Calculated properties

| Compound | Symmetry | System | Theory | Remark | Result |
|---|---|---|---|---|---|
| BAs | #216 | in uniaxial strain normal to (110), lateral lattice held | DFT-PBEsol | - | true tensile stress (at 18% tensile strain) 31.9 GPa; true tensile stress (at 21% tensile strain) 33.4 GPa; true tensile stress (at 24% tensile strain) 34.0 GPa; true tensile stress (at 27% tensile strain) 33.9 GPa; true tensile stress (at 30% tensile strain) 33.0 GPa |
| SiH$_2$Cl$_2$/a-Al$_2$O$_3$, clean amorphous surface | - | coverage 0.90 per nm², intact | r²SCAN+rVV10 | one small patch, and a learned potential made the glass; at best metastable, as a reacted form is lower in r2SCAN+rVV10 | deformation energy of the surface 0.15 eV; deformation energy of the adsorbate 0.07 eV; interaction energy of the deformed adsorbate and surface -0.87 eV; nonlocal dispersion term of the adsorption energy -0.21 eV; zero-point energy change on adsorption 0.02 eV; highest harmonic wavenumber of the adsorbate 2329 cm-1 |
| hydroxylated (101) face of α-cristobalite SiO$_2$ with 4.9 OH nm⁻² present as single silanols | - | band of the O-H stretch of OH bonded to Hf and Si (one mode per cell) at the reacting site before the step Hf-O-H* + GaMe3 → Hf-O-GaMe2* + CH4 (earlier: HfCl4 binds at O-H and loses Cl as HCl, then H2O replaces the grafted group's Cl with OH, releasing HCl (three times)), 1.6 nm² cell | r²SCAN+rVV10 | - | mean length of the stretching bonds 0.969 Å; Cartesian force constant between the bond's two atoms (along the bond) 46.2 eV/Å² |
| HfO2 | Pca21 | C on O's site next to Si on Hf's site, charge -1, spin 1/2, on the O site with 4 Hf at a mean 2.18 Å, about C1 symmetry, nucleus: O with 3 Hf at 2.03 to 2.10 Å, 2.48 Å from the atom with the most spin | r²SCAN on HSE06 geometries | this charge is never the stable one; the electron may be partly the host's own | quadrupole coupling eQVzz/h of ¹⁷O -0.86 MHz; net spin on the atom (in its Voronoi cell) 0.068 electrons |
| gas-phase reaction Hf(vinyl)(OMe)3 → Hf(OMe)3 + vinyl | - | - | a collision-limit estimate on ωB97M-V//PBE0-D3(BJ) | not checked against measurements | log10 of an upper bound on the high-pressure rate constant in s⁻¹ (200 °C) -20.2; log10 of an upper bound on the high-pressure rate constant in s⁻¹ (300 °C) -13.3; log10 of an upper bound on the high-pressure rate constant in s⁻¹ (400 °C) -8.4 |
| amorphous indium zinc oxide with an atomic In:Zn ratio of 5:1 | - | In atom (with a share of the trapped electrons; neighbours O at 2.04, 2.12 and 2.29 Å; nearest metal In at 3.03 Å; 1.57 Å from the defect) at an O vacancy (charge 0; the missing O was bonded to 3 In; nearest metals In at 1.6 Å, In at 1.9 Å, In at 2.1 Å, In at 3.6 Å and In at 3.6 Å) | DFT-r2SCAN | such values missed their lab check, which had only other elements; a learned potential made the glass; the sign means little, as η is near 1 | quadrupole coupling C_Q of ¹¹⁵In -331 MHz; field-gradient asymmetry η 0.94 |
| a-Si$_3$N$_4$ with NH$_2$ and NH surface densities of 4.3 and 4.3 nm⁻² | - | band of the twist of NH2 bonded to Hf and Si (one mode per cell) at the reacting site after the step N-H* + HfCl4 → N-HfCl3* + HCl, 1.2 nm² cell | r²SCAN+rVV10 | such values missed their lab check in r2SCAN+rVV10; one small patch, and a learned potential made the glass; the product may have lower forms | harmonic wavenumber 932 cm-1; harmonic wavenumber with D in place of H 711 cm-1 |
| gaseous Ru(CO)2(tBu-dad) | - | name: dicarbonyl(1,4-di-tert-butyl-1,4-diazabutadiene)ruthenium | G0W0@ωB97X-D3(BJ)//ωB97X-D3(BJ) | not checked against measurements; a ground state's spin is unsure | binding energy of occupied level 1 (counted from the highest, with levels of like energy grouped) 6.0 eV; binding energy of occupied level 2 (counted from the highest, with levels of like energy grouped) 7.9 eV; binding energy of occupied level 3 (counted from the highest, with levels of like energy grouped) 8.5 eV; binding energy of occupied level 4 (counted from the highest, with levels of like energy grouped) 8.9 eV; binding energy of occupied level 5 (counted from the highest, with levels of like energy grouped) 9.3 eV; binding energy of occupied level 6 (counted from the highest, with levels of like energy grouped) 9.4 eV |
| anatase TiO2 with 2 Y for Ti and 1 W for Ti in 16 formula units | - | lowest arrangement found, stress-free, space group P1 | r²SCAN+rVV10 | not checked against measurements | share of O in the valence band edge 0.95; share of Ti in the conduction band edge 0.91 |
| gas-phase dissociative electron attachment e⁻ + As(OH)(OiPr)2 → As(OH)(OiPr) + OiPr⁻ | - | - | r²SCAN-D4//ωB97X-D3(BJ) | not checked against measurements | thermochemical threshold energy at 0 K 1.58 eV |
| adsorbed Bi cluster of size n = 4 on Pt(111) | - | lowest flat-lying form | r²SCAN+rVV10 | - | shortest Bi-Bi distance within the cluster 3.70 Å; shortest distance to a surface Pt atom 2.63 Å; net Bader charge on the cluster 2.51 e; net Hirshfeld spin moment on the cluster 0.0 μB; adhesion energy against the free cluster frozen in this shape (positive if bound) 15.07 eV |
| ordered Hf$_{0.5}$Zr$_{0.5}$O$_2$ | #7 | $\mathrm{F_{O}}$–$\mathrm{Sc_{Hf}}$ pair, polar orthorhombic phase, Hf and Zr in alternate (001) planes, charge 0, on the O site with 2 Hf at 2.04 to 2.13 Å and 1 Zr at 2.17 Å, atom: Hf with 6 O at 2.02 to 2.23 Å and 1 F at 2.25 Å, 2.3 Å from the defect | DFT-r2SCAN | - | Bader charge of Hf (ground state) 2.66 e; change in the Bader charge of Hf (from the perfect crystal) 0.00 e |
| the gas-phase dissociative electron attachment e⁻ + CrO2(OEt)2 → CrO2(OEt) + OEt⁻ | - | - | PBE0-D3(BJ)//ωB97X-D3(BJ) | not checked against measurements; the double hybrid and the other functionals disagree | thermochemical threshold energy at 0 K 1.37 eV |
| GaN | - | $\mathrm{O_{N}}$–$\mathrm{Sn_{Ga}}$ pair, charge 0, Cs symmetry, atom: the defect's O, with 3 Ga as neighbours | DFT-r2SCAN | - | on-site force constant (stiffest axis, with all other atoms held) 19.5 eV/Å²; on-site force constant (middle axis, with all other atoms held) 18.4 eV/Å²; on-site force constant (softest axis, with all other atoms held) 6.25 eV/Å² |
| amorphous indium zinc oxide with an atomic In:Zn ratio of 1:1 | - | O atom (bonded to 2 In and 2 Zn; 3.21 Å from the defect) at interstitial H (charge +1; as a hydroxyl; nearest metals Zn at 2.5 Å, Zn at 2.5 Å, In at 2.6 Å, Zn at 2.9 Å and Zn at 2.9 Å) | LAK on r²SCAN geometries | such values missed their lab check; a learned potential made the glass | quadrupole coupling C_Q of ¹⁷O 2.34 MHz |
| initially bare Ag(111), after adsorbing 27.8 O per nm² | - | reaction 1/2 O2(g) → O(surface), 0.86 nm² cell | RPBE//r²SCAN+rVV10 | r2SCAN+rVV10 missed its lab check; a rebuilt layer, which a real surface needn't reach; the slab may be too thin | mean reaction energy (from zero up to this coverage) 0.06 eV; mean reaction energy (from 20.9 per nm² up to this coverage) 0.12 eV |